Simulation summary

Compound & Space group & Case & Theory & Remark & Result \\
\hline
ScNi$_{7}$ & #225 & - & r2SCAN meta-GGA & - & magnetization 0.43 T; spin polarization at E$_{F}$ -57 % \\
Rb$_{2}$VBr$_{4}$ & #139 & - & r2SCAN+U+rVV10 & - & ΔE to next VB (same spin) 0.00 eV \\
Tl$_{3}$VBr$_{7}$ & #5 & - & r2SCAN+U+rVV10 & - & magnetization M 0.10 Bohr magnetons per atom \\
ordered Sc$_{2}$AsSe$_{0.5}$S$_{0.5}$ & #10 & - & r2SCAN meta-GGA & - & unscreened intraband plasma energy 4.67 eV; lowest unscreened intraband plasma energy over electric-field directions 4.55 eV; lowest plasmon energy 1.42 eV; width of the transparency window above the plasmon 0.00 eV; total solar absorptance of an opaque surface 57 %; daylight transmittance of a 10 nm film 53 % \\
LaCuAgZn$_{3}$ & #187 & - & r2SCAN meta-GGA & metallic, and in good metals electrons carry most of the heat & κ$_{e}$ (Wiedemann–Franz, 300 K) 33 W/m-K; bulk-to-shear modulus ratio 2.31; longitudinal wave velocity 4.23 km s⁻¹; v$_{t}$ 2.21 km s⁻¹; mean acoustic wave velocity 2.48 km s⁻¹; Debye temperature 281 K; κ$_{ph}$,min 0.70 W/m-K \\
Tl3TbAs2O6 & P-3m1 & - & r2SCAN meta-GGA & - & m*$_{DOS}$ (electrons) 5.6 m_e; N$_{c}$ at 300 K 3.4e+20 cm^-3; energy of the next conduction band above the lowest one 0.01 eV; effective mass of holes 1.1 m_e; DOS effective mass m*$_{DOS}$ (holes) 3.3 m_e; effective density of states in the valence band at 300 K 1.5e+20 cm^-3 \\
Sc2Pd2BiSb & Pm & 121Sb Mössbauer spectrum & r2SCAN meta-GGA & - & average isomer shift relative to InSb 2.02 mm/s \\
K$_{2}$YSbSe$_{4}$ & #10 & - & HSE06 hybrid DFT & - & calculated bandgap energy 1.98 eV \\
TiVMnFe & #99 & - & r2SCAN meta-GGA & - & mean Ti Bader volume 10.4 Å³; mean V Bader volume 11.2 Å³; mean Mn Bader volume 15.8 Å³; mean Fe Bader volume 15.9 Å³ \\
Ca$_{2}$Ag$_{3}$ZnGa$_{4}$ & #115 & - & r2SCAN meta-GGA & - & optical dielectric constant (real part, 633 nm) -13; imaginary part of the dielectric function at 633 nm 12 \\
Na$_{2}$HgIn$_{3}$ & #25 & - & r2SCAN meta-GGA & - & reflectance dip wavelength 420 nm; reflectance at the dip minimum 60 % \\
RbK2NaBr4 & Cmcm & - & r2SCAN+rVV10 & - & abs(C$_{Q}$) for K 1.13 MHz; maximum potassium nuclear quadrupole resonance (NQR) frequency 0.572 MHz; zz component of the Na electric-field-gradient tensor in its principal axis system 0.33 ×10²¹ V/m²; sodium electric field gradient (EFG) asymmetry parameter 0.64; abs(C$_{Q}$) for Na 0.826 MHz; maximum sodium nuclear quadrupole resonance (NQR) frequency 0.441 MHz \\